Computed values

Compound, Space group, Case, Functional, Remark, Result
"SiMe3(NHSiMe3) adsorbed on TiN(111), with a full layer of NH in the places of the next N", -, "coverage 0.68 per nm², intact", vdW-DF2, not checked against measurements; an idealized termination, ΔE_ads (negative means binding) -0.63 eV
gas-phase electron-impact dissociative ionization Si(NiPr2) + e⁻ → NiPr2⁺ (rearranged) + Si + 2e⁻, -, -, PBE0-D3(BJ)//ωB97X-D3(BJ), not checked against measurements, "E_th (thermochemical, 0 K) 8.98 eV"
gaseous WCl5, -, name: tungsten pentachloride, ωB97M-V//ωB97X-D3(BJ), not checked against measurements, vertical IP 8.97 eV; AIE 8.82 eV; vertical first electron affinity 3.30 eV; adiabatic EA 3.58 eV; anion vertical detachment energy 3.80 eV
WCl6/(2×2)-O/Ir(111) with a quarter monolayer of fcc-site O, -, "coverage 0.98 per nm², reacted: split into WCl5 (on Ir and O) and Cl (on Ir), 1 W-Cl bond opened", rev-vdW-DF2, not checked against measurements; other products may be lower, "reaction energy for chemisorption from the gas, with reaction at the surface (negative = exothermic) -3.36 eV"
hexagonal boron nitride, -, "H_i-H_i complex, at the measured lattice, charge -1, spin 1/2, about C2h symmetry, nucleus: N with 3 B at 1.44 to 1.45 Å, 3.49 Å from the atom with the most spin, mean of 2 alike", r2SCAN on HSE06 geometries, this charge is never the stable one, ¹⁴N nuclear quadrupole coupling constant -0.05 MHz; net spin within the atom's Voronoi cell 0.004 electrons
amorphous InGaZnO4 generated with a cooling rate of 270 K/ps, -, "O atom (bonded to 1 In, 1 Ga and 1 Zn; 3.82 Å from the defect) at an O vacancy (charge 0; the missing O was bonded to 1 In, 1 Ga and 2 Zn; nearest metals Ga at 1.5 Å, In at 1.9 Å, Zn at 2.2 Å, Zn at 2.5 Å and In at 3.5 Å)", HSE06 on r2SCAN geometries, "such values missed their lab check; a learned potential made the glass; the sign means little, as η is near 1", nuclear quadrupole coupling constant C_Q of ¹⁷O 4.39 MHz
β-silicon nitride, -, "Al_Si, in its lowest form at each charge", HSE06, not checked against measurements, "minimum principal component of the elastic dipole tensor, charge state -1, Fermi level at the valence band maximum (positive for expansion) 5.5 eV; intermediate principal double-force moment of the defect (elastic dipole, positive = expansive), charge -1, Fermi level at the top of the valence band 8.0 eV; P_max(q = -1, E_F = E_VBM), largest eigenvalue of the elastic dipole tensor (positive = expansion) 9.3 eV"
tetragonal Ta2Be, I4/mcm, "(100) top surface, current along [001], single crystal with fully diffuse surfaces", r2SCAN + a Boltzmann size-effect model, not checked against measurements; its bulk resistivity comes from a calculation that missed its lab check, resistivity of a 5 nm wide square wire at 295 K 35.3 micro-ohm cm; resistivity of a 10 nm wide square wire at 295 K 28.9 micro-ohm cm; resistivity of a 20 nm wide square wire at 295 K 25.7 micro-ohm cm
MoCl4(a) → MoCl3(a) + Cl(a) on the Mo(110) surface with a preadsorbed hydrogen density of 10.7 atoms/nm², -, 1.12 nm² cell, harmonic transition-state theory on r2SCAN+rVV10//rev-vdW-DF2, "the same calculation in rev-vdW-DF2 missed its lab check on clean surfaces' barriers; may be too fast, as any rise to the separated fragments isn't counted", "log10 of the reactive sticking coefficient at 300 °C, neglecting site blocking by the layer 0.0"
a single Cu adatom on one layer of pseudomorphic Au on W(110), -, -, transition-state theory on RPBE with r2SCAN+rVV10's prefactor, not checked against measurements; the added element's arrangement is assumed, site-to-site jump frequency per path along the easiest direction at 25 °C 7.7e+07 s⁻¹; site-to-site jump frequency per path along the easiest direction at 100 °C 6e+08 s⁻¹; site-to-site jump frequency per path along the easiest direction at 250 °C 6.2e+09 s⁻¹; site-to-site jump frequency per path along the easiest direction at 400 °C 2.3e+10 s⁻¹
the reaction CH3N* → CH2N* + H* on Ru(0001), -, -, RPBE//rev-vdW-DF2, not checked against measurements, reaction energy with each species adsorbed separately 0.12 eV
polar orthorhombic (Pca21) ZrO2 with Ga on 6.25% of the cation sites and compensating vacancies on 1.56% of the O sites, -, "(111) film at +2% biaxial strain, one quasi-random Zr30Ga2O63 cell", PBEsol, not checked against measurements, "mean static relative permittivity at constant strain 32.6; static relative permittivity ε_r along the film normal at constant strain 36.0; mean high-frequency relative permittivity 5.42; low-frequency dielectric constant along [100], the long axis, at constant strain 22.8; low-frequency dielectric constant along [010], clamped cell 33.7; κ along the polar axis c (static, fixed strain) 41.3"
"Y/Ta-codoped ZrO2 in the antipolar Pbca phase, 6.25 cation% Y and 6.25 cation% Ta", -, "clamped to the polar phase's (001) plane at -2% biaxial strain, in its own lowest orientation, one quasi-random Zr28Y2Ta2O64 cell", LDA, not checked against measurements, shortest edge length of the pseudo-cubic unit cell 4.923 Å; intermediate axis length of the pseudocubic unit cell 5.112 Å; pseudocubic long-axis length 5.218 Å
otherwise H-terminated Si(001)-2×1, -, "band of the scissor of BH2 bonded to Ge and Si (one mode per cell) at the reacting site after the step BH3(g) → BH2* + H* (at the two atoms of one dimer (bare Si and bare Ge)), 2.4 nm² cell", rev-vdW-DF2, the product may have lower forms, harmonic frequency 1049 cm⁻¹
the gas-phase abstraction TiCl3 + H → TiCl2 + HCl, -, -, collision-limit rate theory on PBE0-D3(BJ)//ωB97X-D3(BJ), "not checked against measurements; no saddle was found, and the real rate may be far lower; one step's saddle wasn't found in DFT", upper bound on log10 k_HPL at 100 °C (k in cm³/molecule/s) -9.0; upper bound on log10 k_HPL at 200 °C (k in cm³/molecule/s) -8.9; upper bound on log10 k_HPL at 300 °C (k in cm³/molecule/s) -8.8; upper bound on log10 k_HPL at 400 °C (k in cm³/molecule/s) -8.7
Cu adatom on freestanding monolayer 1T-SnS2, -, -, r2SCAN+rVV10, not checked against measurements, binding energy of the free neutral atom to the sheet (positive if bound) 3.21 eV
free pair of neutral copper and germanium atoms, -, "lowest electronic state found, head-on collision, by centre-of-mass energy", scalar-relativistic LDA, not checked against measurements, classical turning point at 1 eV 1.639 Å; classical turning point at 3 eV 1.566 Å; classical turning point at 10 eV 1.417 Å; classical turning point at 30 eV 1.222 Å; classical turning point at 100 eV 0.991 Å; classical turning point at 300 eV 0.783 Å
gas-phase reaction Ti(NMe2)3(NiPr2) → TiH(NMe2)3 + iPrN=CMe2, -, -, r2SCAN-D4//PBE0-D3(BJ), not checked against measurements, one-step enthalpy of the transition state relative to the reactants at 298 K 172.3 kJ/mol
the fourth transition state in the aqueous cleavage of the Si-N bond of Si(OH)3-N(SiH3)2 (a cluster model of silicon nitride) by two HF, -, "3 further explicit waters, etchant at 1 mol/L, its parts already together, associative path; at this point: Si-N breaks and 2 H transfers", B3LYP-D4/C-PCM, -, Si–N_LG distance (LG: leaving group) 2.426 Å; modulus of the imaginary frequency ω_i 195 cm⁻¹
a 5-atom Au cluster on Ag(111), -, unreacted with the surface, RPBE, "the same calculation in r2SCAN+rVV10 missed its lab check; a larger cell may hold a lower, longer shape", energy of the heaped or upright form less the flat-lying form 0.16 eV
the second transition state in the aqueous oxidation of the In-Sb bond of In(OH)2(H2O)-SbH2 (a cluster model of InSb) by H2O2, -, "3 further explicit waters, etchant at 1 mol/L, multistep oxidation; at this point: Sb-O forms, In-Sb breaks, O-O breaks and H transfer", B3LYP-D4/C-PCM, -, In–Sb_LG distance (LG: leaving group) 2.974 Å; modulus of the imaginary frequency ω_i 541 cm⁻¹
N_O defect in a-In-Zn-O (In/Zn = 1/5), -, -, DD-PBE0, "a learned potential made the glass; not checked against measurements, and a related check on crystals missed; the sites that gave a value needn't be typical", "σ(ΔE_rxn) over sites for filling V_O from ½N2 (q = 0 → -1, E_F = E_C) 0.39 eV; σ(ΔE_rxn) over sites for filling V_O from ½N2 (q = +2 → -1, E_F = E_C) 0.72 eV"
elementary step CH3NH* → CH3N* + H* on the Al-terminated (110) surface of γ-TiAl, -, -, rev-vdW-DF2, -, "nitrogen-hydrogen distance in the activated complex (bond being broken) 1.33 Å; TS imaginary mode frequency with a frozen slab (absolute value) 1201 cm⁻¹; q_ads(TS), net Bader charge -1.45 e; ZPE difference between transition state and initial state -0.19 eV"
solution-phase reaction SiH(NH2)2(SiH3) + H2O → SiH(OH)(NH2)2 + SiH4 (solvent: water), -, "undissociated molecules at 1 mol/L in pure water, no explicit solvent", PBE0-D3(BJ)/SMD//B3LYP-D4, checked against only a few measurements, Gibbs free energy change for the reaction at 25 °C -104.9 kJ/mol
free pair of neutral nitrogen and argon atoms, -, "lowest electronic state found, the interaction energy over the bare nuclei's repulsion", scalar-relativistic r2SCAN, not checked against measurements, screening function χ at an internuclear separation of 0.1 Å 0.519; screening function χ at an internuclear separation of 0.125 Å 0.457; screening function χ at an internuclear separation of 0.15 Å 0.406; screening function χ at an internuclear separation of 0.2 Å 0.324; screening function χ at an internuclear separation of 0.25 Å 0.258; screening function χ at an internuclear separation of 0.3 Å 0.206
gas-phase reaction AlCl3 + HF → AlFCl2 + HCl, -, -, CCSD(T)//PBE0-D3(BJ), not checked against measurements; the saddle lies below the separated products; the reactants first form a complex; the barrier from the reactants' complex may be much higher, single-step enthalpy barrier at 298 K from separated reactants -35.8 kJ/mol
D023 zirconium trialuminide, I4/mmm, "averaged over orientations, single crystal with fully diffuse surfaces, D023 structure", r2SCAN + a Boltzmann size-effect model, not checked against measurements; its bulk resistivity comes from a calculation that missed its lab check, "film resistivity ρ at t = 5 nm, T = 295 K 30.3 micro-ohm cm; film resistivity ρ at t = 10 nm, T = 295 K 21.2 micro-ohm cm; film resistivity ρ at t = 20 nm, T = 295 K 16.1 micro-ohm cm; film resistivity ρ at t = 50 nm, T = 295 K 12.9 micro-ohm cm"
Al(111) with one Al atom 2.4 Å below the surface replaced by P, -, -, r2SCAN+rVV10 on rescaled rev-vdW-DF2 geometries, the same calculation in rev-vdW-DF2 missed its lab check on pure metals, "substitutional impurity formation energy (μ_P set by gaseous PH3 minus 3/2 H2, μ_Al by bulk solid Al) 0.44 eV; E_seg (vs. equivalent site 4.7 Å deep, negative when this site is preferred) -0.04 eV"
amorphous HfO2 with 6.7 OH/nm², -, "reaction Hf(NMe2)4 → HfC8H24N4(H)* (in which the surface's O-H bond parts, with what it took from the surface in brackets; Hf(NMe2)4 = tetrakis(dimethylamido)hafnium) at a full inhibitor layer of butylphosphonic acid (bound by BuPO3H2 + OH* → PC4H10O3* + H2O; 3.3 per nm²), 1.19 nm² cell, gas at 10 Pa", transition-state theory on r2SCAN+rVV10, "not checked against measurements; a product has no bond to the surface, and might desorb; an unconfirmed saddle; one patch of a glass that a learned potential made; the product can fall back, so it assumes a further step that takes 1 s; with estimated vibrations", "common logarithm of the net per-site reaction rate in s⁻¹ at 150 °C, competition from other reactions ignored -24.8; common logarithm of the net per-site reaction rate in s⁻¹ at 250 °C, competition from other reactions ignored -24.0; common logarithm of the net per-site reaction rate in s⁻¹ at 350 °C, competition from other reactions ignored -23.5"
gas-phase DI channel e⁻ + SO2Br2 → 2e⁻ + SOBr2⁺ + O, -, -, ωB97M-V//ωB97X-D3(BJ), not checked against measurements, "E_th (thermochemical, 0 K) 14.17 eV"
Rh, Fm-3m, "free-standing 0.67 nm thick (110) film, 5 atomic layers, with 9.8 O atoms/nm² adsorbed in an ordered layer on the top face, 300 K, current along [1-10]", PBEsol on rescaled r2SCAN geometries, not checked against measurements; functionals differ widely on its moments, width-normalized ballistic conductance 13.0 G₀/nm; ballistic conductance per unit cross-sectional area 1.50 ×10¹⁵ S/m²; per-area ballistic conductance ratio (G/A)/(G/A)_bulk 0.647; (σ/τ)/(σ/τ)_bulk at equal constant τ 0.355; ballistic conductance relative to the clean film along the same crystal direction 0.808
Ru occupying Ti sites at the (011) twin plane in C54 TiSi2, -, "3.53 solute atoms per nm², with a the shortest axis and c the longest", r2SCAN + Landauer transport, this method missed its lab check on pure metals' clean boundaries; the solute hardly binds there; the solute's site lies off the boundary plane; may not be converged, impurity-induced excess boundary resistance (resistance × area) 1.93 fΩ m²; specific resistance 2.75 fΩ m²; electron reflection coefficient R (mean) 62.7 %; Landauer conductance per unit area 0.2279 ×10¹⁵ S/m²